Simulation summary

| Formula | Symmetry | Theory | Enthalpy of formation [eV/atom] |
|---|---|---|---|
| Ba3GaO7P | P63mc | PBE | -2.56 |
| PbCd6S7 | R3m | PBE | -0.58 |